According to PBEsol, zinc-blende CdTe in F-43m (+1.5% biaxial strain in the (001) plane) has a hole effective mass (harmonic mean over directions) of 0.122 m0, a VRH shear modulus G of 14.14 GPa, a Hill-averaged Young's modulus of 37.92 GPa, an energy difference ΔE with respect to the unstrained lattice of 1.839 meV per atom and an avg. in-plane stress (+ = tension) of 0.587 GPa. When unstrained CdTe (F-43m) is measured, the shear modulus is 13.9 GPa (polycrystal). When unstrained CdTe (zincblende, F-43m) is measured, the hole mass is 0.66 m_e and the Young's modulus is 37 GPa.